Simulation summary

With DFT (r2SCAN), we obtain for the thorium niobium carbide ThNbC2 (space group Pnma) a ⟨V_Bader⟩(Th) of 19.3 Å^3, a ⟨V_Bader⟩(Nb) of 12.6 Å^3 and a ⟨V_Bader⟩(C) of 14.2 Å^3.

With DFT (r2SCAN), we obtain for ScBa3Sb2O9 (space group P-3m1) a ⟨V_Bader⟩(Ba) of 22.0 Å^3, a ⟨V_Bader⟩(Sc) of 8.3 Å^3, a ⟨V_Bader⟩(Sb) of 10.1 Å^3 and a ⟨V_Bader⟩(O) of 13.4 Å^3.

With DFT (r2SCAN), we obtain for Sr2LiIO6 (space group C2/m) a ⟨V_Bader⟩(Li) of 3.0 Å^3, a ⟨V_Bader⟩(Sr) of 16.0 Å^3, a ⟨V_Bader⟩(I) of 8.0 Å^3 and a ⟨V_Bader⟩(O) of 13.5 Å^3.

Calculations on the cesium iron telluride Cs7Fe4Te8 (space group Cc) with r2SCAN+rVV10 yield a ⟨V_Bader⟩(Cs) of 41.2 Å^3, a ⟨V_Bader⟩(Fe) of 13.9 Å^3 and a ⟨V_Bader⟩(Te) of 52.2 Å^3.

With DFT (r2SCAN), we obtain for SrS3O10 (space group P21/c) a ⟨V_Bader⟩(Sr) of 16.9 Å^3, a ⟨V_Bader⟩(S) of 3.9 Å^3 and a ⟨V_Bader⟩(O) of 16.9 Å^3.

With DFT (r2SCAN), we obtain for the chromium vanadium sulfide CrV3S6 (space group P6322) a ⟨V_Bader⟩(Cr) of 9.7 Å^3, a ⟨V_Bader⟩(V) of 9.4 Å^3 and a ⟨V_Bader⟩(S) of 20.8 Å^3.

With r2SCAN+U+rVV10, we obtain for the potassium nickel iodide K2NiI4 (space group P-1) a ⟨V_Bader⟩(K) of 23.0 Å^3, a ⟨V_Bader⟩(Ni) of 15.2 Å^3 and a ⟨V_Bader⟩(I) of 53.0 Å^3.

Calculations on the sodium thallium promethium iodide Na2TlPmI6 (space group R3) with r2SCAN+rVV10 yield a ⟨V_Bader⟩(Na) of 10.2 Å^3, a ⟨V_Bader⟩(Tl) of 33.5 Å^3, a ⟨V_Bader⟩(Pm) of 20.3 Å^3 and a ⟨V_Bader⟩(I) of 54.6 Å^3.

With DFT (r2SCAN), we obtain for the lithium tantalum oxide LiTaO3 (space group P-1) a ⟨V_Bader⟩(Li) of 3.3 Å^3, a ⟨V_Bader⟩(Ta) of 9.3 Å^3 and a ⟨V_Bader⟩(O) of 16.2 Å^3.

With DFT (r2SCAN), we obtain for intermetallic Mg3Rh4Ga (space group P4/mmm) a ⟨V_Bader⟩(Mg) of 5.0 Å^3, a ⟨V_Bader⟩(Rh) of 21.8 Å^3 and a ⟨V_Bader⟩(Ga) of 12.2 Å^3.

With DFT (r2SCAN), we obtain for AlCr2S4 (space group Fd-3m) a ⟨V_Bader⟩(Al) of 5.8 Å^3, a ⟨V_Bader⟩(Cr) of 10.1 Å^3 and a ⟨V_Bader⟩(S) of 25.2 Å^3.

Calculations on RbNI (space group P21/c) with r2SCAN+rVV10 yield a ⟨V_Bader⟩(Rb) of 30.4 Å^3, a ⟨V_Bader⟩(N) of 18.4 Å^3 and a ⟨V_Bader⟩(I) of 63.8 Å^3.

Calculations on U3MnSb5 (space group P63/mcm) with DFT (r2SCAN) yield a ⟨V_Bader⟩(U) of 22.8 Å^3, a ⟨V_Bader⟩(Mn) of 13.7 Å^3 and a ⟨V_Bader⟩(Sb) of 29.8 Å^3.

Calculations on TiTl2BrCl5 (space group I4mm) with r2SCAN+rVV10 yield a ⟨V_Bader⟩(Tl) of 29.4 Å^3, a ⟨V_Bader⟩(Ti) of 8.2 Å^3, a ⟨V_Bader⟩(Br) of 30.9 Å^3 and a ⟨V_Bader⟩(Cl) of 27.5 Å^3.

Calculations on intermetallic TiRhCu (space group C2/c) with DFT (r2SCAN) yield a ⟨V_Bader⟩(Ti) of 9.5 Å^3, a ⟨V_Bader⟩(Rh) of 18.6 Å^3 and a ⟨V_Bader⟩(Cu) of 13.4 Å^3.

Calculations on intermetallic Ti9ZnGa2 (space group P4/mmm) with DFT (r2SCAN) yield a ⟨V_Bader⟩(Ti) of 14.1 Å^3, a ⟨V_Bader⟩(Zn) of 21.6 Å^3 and a ⟨V_Bader⟩(Ga) of 23.0 Å^3.

Calculations on intermetallic Ba2Au6InAl (space group C2/m) with DFT (r2SCAN) yield a ⟨V_Bader⟩(Ba) of 28.7 Å^3, a ⟨V_Bader⟩(Au) of 29.1 Å^3, a ⟨V_Bader⟩(In) of 20.9 Å^3 and a ⟨V_Bader⟩(Al) of 6.8 Å^3.

Calculations on intermetallic Nb3RuPt2 (space group Pmma) with DFT (r2SCAN) yield a ⟨V_Bader⟩(Nb) of 13.3 Å^3, a ⟨V_Bader⟩(Ru) of 17.5 Å^3 and a ⟨V_Bader⟩(Pt) of 19.7 Å^3.

Calculations on Zr3K2OF12 (space group R-3m) with DFT (r2SCAN) yield a ⟨V_Bader⟩(K) of 19.7 Å^3, a ⟨V_Bader⟩(Zr) of 9.3 Å^3, a ⟨V_Bader⟩(O) of 12.8 Å^3 and a ⟨V_Bader⟩(F) of 13.7 Å^3.

With DFT (r2SCAN), we obtain for intermetallic La2Pt4ZnGa3 (space group P-4m2) a ⟨V_Bader⟩(La) of 21.1 Å^3, a ⟨V_Bader⟩(Pt) of 24.0 Å^3, a ⟨V_Bader⟩(Zn) of 13.6 Å^3 and a ⟨V_Bader⟩(Ga) of 14.1 Å^3.

Calculations on LaVO2(IO3)4·H2O (space group P21) with DFT (r2SCAN) yield a ⟨V_Bader⟩(La) of 17.7 Å^3, a ⟨V_Bader⟩(V) of 6.6 Å^3, a ⟨V_Bader⟩(H) of 1.8 Å^3, a ⟨V_Bader⟩(I) of 16.9 Å^3 and a ⟨V_Bader⟩(O) of 15.2 Å^3.

With r2SCAN+U, we obtain for ZnCo4O8 (space group C2/m) a ⟨V_Bader⟩(Zn) of 9.3 Å^3, a ⟨V_Bader⟩(Co) of 6.9 Å^3 and a ⟨V_Bader⟩(O) of 11.9 Å^3.

Calculations on intermetallic VMn2Co (space group P4/mmm) with DFT (r2SCAN) yield a ⟨V_Bader⟩(V) of 11.4 Å^3, a ⟨V_Bader⟩(Mn) of 12.7 Å^3 and a ⟨V_Bader⟩(Co) of 13.2 Å^3.

Calculations on the copper phosphide Cu11P3 (space group Amm2) with DFT (r2SCAN) yield a ⟨V_Bader⟩(Cu) of 10.8 Å^3 and a ⟨V_Bader⟩(P) of 15.3 Å^3.